First-principles data

monoclinic O₂Zr (P2₁/c, No. 14), Y(Zr)–Y(Zr) complex, lowest formation energy configuration for each q; DD-r²SCAN (remark: the pair may not be bound; not checked against measurements); relaxation volume in charge state -2 with the Fermi level at the valence band maximum: 15.1 Å^3; defect relaxation volume in charge state -2 at EF = E_CBM: 14.5 Å^3; dΔE_f/dε for (001) in-plane biaxial strain (positive in tension), q = -2, εF = 0 at the VBM: -294 meV/%; dE_f/dε (uniaxial stress ∥ [100], tensile ε > 0, q = -2, EF = E_VBM): -152 meV/%
NiAl (Pm-3m), F at a vacancy of Ni near Ni on Al's site; r2SCAN meta-GGA (remark: another form has nearly the same energy); relaxation volume in a 216-site supercell: 0.4 Å^3; nearest defect atom–Al distance: 1.92 Å; Bader charge of the F defect atom: -1.03 e
diamond-cubic Ge (Fd-3m), vacancy of Ge next to interstitial F, in its lowest form at each charge; r2SCAN meta-GGA (remark: the spin is unsure); relaxation volume in charge state -1 with the Fermi level at the valence band maximum: -2.0 Å^3; defect relaxation volume in charge state -1 at EF = E_CBM: -9.4 Å^3; lowest (most negative or least positive) strain derivative of the formation energy among defect orientations, (001) biaxial tension, charge state -1, Fermi level at the valence band maximum: 1 meV/%; largest (most positive) strain derivative of the formation energy among defect orientations, (001) biaxial tension, charge state -1, Fermi level at the valence band maximum: 33 meV/%; lowest slope of formation energy vs. tensile strain among defect orientations, uniaxial stress along [110], charge -1, Fermi level at the valence band maximum: -34 meV/%; formation energy change per unit tensile strain under [110] uniaxial stress, highest value over orientations, q = -1, EF at the valence band maximum: 55 meV/%
α-quartz SiO2 (P3221), S on O's site next to interstitial Na, in its lowest form at each charge; DD-r²SCAN (remark: not checked against measurements); defect relaxation volume for q = 0: 42.0 Å^3